crystal, space group, functional, result
CsPbBr2Cl, Cmcm, r2SCAN+rVV10, cesium electric field gradient (Vzz) 4.15 ×10²¹ V/m²; ηQ(Cs) 0.10; magnitude of CQ(Cs) 0.344 MHz; highest-frequency Cs NQR line 0.074 MHz; lead electric field gradient (Vzz) -3.13 ×10²¹ V/m²; ηQ(Pb) 0.42
MgPt3Ga2, P6/mmm, r2SCAN, magnesium electric field gradient (Vzz) 4.13 ×10²¹ V/m²; ηQ(Mg) 0.00; magnitude of CQ(Mg) 19.9 MHz; highest-frequency Mg NQR line 5.96 MHz; gallium electric field gradient (Vzz) -9.94 ×10²¹ V/m²; ηQ(Ga) 0.00
Ti₃Ga, Pmmn, r2SCAN, gallium electric field gradient (Vzz) 1.95 ×10²¹ V/m²; ηQ(Ga) 0.36; magnitude of CQ(Ga) 8.08 MHz; highest-frequency Ga NQR line 4.13 MHz
Ba2CePoO6, R-3, r2SCAN, barium electric field gradient (Vzz) 7.89 ×10²¹ V/m²; ηQ(Ba) 0.00; magnitude of CQ(Ba) 45.0 MHz; highest-frequency Ba NQR line 22.5 MHz; cerium electric field gradient (Vzz) 5.77 ×10²¹ V/m²; ηQ(Ce) 0.00
Mo₃Cr₃Si₂, R32, r2SCAN, molybdenum electric field gradient (Vzz) 7.18 ×10²¹ V/m²; ηQ(Mo) 0.04; magnitude of CQ(Mo) 3.82 MHz; highest-frequency Mo NQR line 1.15 MHz; chromium electric field gradient (Vzz) 0.33 ×10²¹ V/m²; ηQ(Cr) 0.07
Ag₂I₂Cl₅, C2/m, r2SCAN+rVV10, silver electric field gradient (Vzz) 2.20 ×10²¹ V/m²; ηQ(Ag) 0.54; iodine electric field gradient (Vzz) 155 ×10²¹ V/m²; ηQ(I) 0.37; magnitude of CQ(I) 2584 MHz; highest-frequency I NQR line 756 MHz
TiMo₂Ga, Ama2, r2SCAN, titanium electric field gradient (Vzz) 0.49 ×10²¹ V/m²; ηQ(Ti) 0.49; magnitude of CQ(Ti) 2.92 MHz; highest-frequency Ti NQR line 0.610 MHz; gallium electric field gradient (Vzz) -0.49 ×10²¹ V/m²; ηQ(Ga) 0.23
PmBiO₄, C2/c, r2SCAN, bismuth electric field gradient (Vzz) -18.2 ×10²¹ V/m²; ηQ(Bi) 0.12; magnitude of CQ(Bi) 186 MHz; highest-frequency Bi NQR line 30.9 MHz